DFT results

| Compound | Symmetry | Method | Remark | Magnetic moment [μB per atom] |
|---|---|---|---|---|
| Mn2C | P-31m | r²SCAN | - | 1.8 |
| Na2BaBi3ReO13 | P-3 | vdW-DF-cx | - | 0.0 |
| CsCuMo2O8 | P-3 | r2SCAN+U | the magnetic order is undecided | 0.2 |
| PtTi2O6 | P-31m | r²SCAN | - | 0.0 |
| CaBe2N2 | P4/mbm | r²SCAN | - | 0.0 |
| Bi2Cd3OF10 | R-3m | r2SCAN+rVV10 | - | 0.0 |
| Cu2Bi3I2 | R-3m | vdW-DF-cx | - | 0.0 |
| Ir19Al16Si26 | I4/mmm | r²SCAN | - | 0.0 |